crystal; symmetry; system; functional; remark; result
monoclinic ZrO2; P21/c; C on O's site next to Cl on O's site, charge -2, spin 1/2, on the O site with 4 Zr at a mean 2.21 Å and the O site with 3 Zr at a mean 2.09 Å, about C1 symmetry, nucleus: Cl with 3 Zr at 2.41 to 2.64 Å, 2 O at 2.63 to 2.69 Å and 1 C at 2.72 Å, part of the defect, 2.41 Å from the atom with the most spin; PBEsol on HSE06 geometries; "the isotropic part lacks core polarization; in a test radical the isotropic part was over 25% off the all-electron value"; "isotropic ³⁵Cl hyperfine coupling a -2.17 MHz; axial ³⁵Cl hyperfine coupling b (A∥ = a + 2b) -0.36 MHz"
a-GaZnO (Ga:Zn = 1:1); -; "Zn atom (bonded to 3 O and 1 H; to 4 O without the defect; 1.83 Å from the defect) at an O vacancy holding one H (charge +1; as H on metal; the missing O was bonded to 1 Ga and 3 Zn; nearest metals Zn at 1.9 Å, Zn at 1.9 Å, Ga at 2.0 Å, Zn at 2.4 Å and Zn at 3.7 Å)"; HSE06 on r2SCAN geometries; "such values missed their lab check; a learned potential made the glass"; quadrupole coupling C_Q of ⁶⁷Zn 25.0 MHz
a-In–Ga–Zn–O with cation ratio In:Ga:Zn = 4:1:1; -; "O atom (neighbours In at 2.01 Å (which has 5 O), In at 2.05 Å (6 O), In at 2.24 Å (5 O); 3.49 Å from the defect) at an O vacancy holding one H (charge -1; as H on metal; the missing O was bonded to 3 In; nearest metals In at 2.0 Å, In at 2.1 Å, In at 2.3 Å, In at 3.1 Å and In at 3.3 Å)"; LAK ΔSCF on r2SCAN geometries; "not checked against measurements; a learned potential made the glass; metals trap two of the electrons, and in HSE06 such forms are almost never as stable as charge +1; includes a lasting rearrangement of the glass; without the cell's charged background, about 0.2 eV higher per unit of positive charge"; core-level O 1s binding-energy shift (relative to its element's mean in the defect-free film) -0.95 eV
Si-Si bond-breaking attack of HF2⁻(aq) on the Si(OH)3-SiF3 cluster model of silicon; -; extra explicit waters: 3, etchant: 1 M, mechanism: associative; r2SCAN-D4/SMD//B3LYP-D4; "this method missed its lab check; the change with temperature is unreliable"; log10 of the Eyring rate per bond in s⁻¹ (80 °C, 1 mol/L of etchant) 7.5
pristine (10-10) surface of wurtzite ZnO; -; ordered monolayer of the phosphonic acid C12H24F3O3P (R-PO(OH)2 → RPO3H* + H*, R = 12,12,12-trifluorododecyl, H* on a surface anion), surface density 3.98 molecules per nm², 2 in each cell; r2SCAN+rVV10 on rev-vdW-DF2 geometries; "not checked against measurements; protons moved, so the layer isn't quite the equation's product"; reaction energy per molecule (from the uncoated surface and the gas, negative if favourable) -4.11 eV
β-Ga2O3; C2/m; Zr on Ga's site next to interstitial H, charge 0, on the Ga site with 6 O at 1.94 to 2.07 Å; r2SCAN; such values missed their lab check; "initial-state O 1s binding-energy shift from the perfect crystal (mean over 2 atoms 3.5 Å from the defect's centre) -0.02 eV; initial-state O 1s binding-energy shift from the perfect crystal (mean over 2 atoms 5.4 Å from the defect's centre) 0.14 eV"
a-In–Ga–Zn–O with cation ratio In:Ga:Zn = 2:1:3; -; O atom (neighbours Zn at 2.01 Å (which has 4 O), Zn at 2.09 Å (5 O), In at 2.16 Å (6 O), In at 2.30 Å (6 O)), quenched sample no. 1, free of defects, convolved with a 1 eV broadening function, energies calibrated on the observed peak of ZnO; LAK with a full core hole on r2SCAN geometries; "not checked against measurements; a learned potential made the glass"; "peak cross-section of the O K-edge absorption (1st of 2 peaks) 1.44 Mb; peak cross-section of the O K-edge absorption (2nd of 2 peaks) 0.69 Mb"
vapor-phase conversion of TaI5 and TiCl4 into TaClI4 and TiCl3I by exchange of ligands; -; -; CCSD(T)//ωB97X-D3(BJ); not checked against measurements; reaction enthalpy at 298 K -4.8 kJ/mol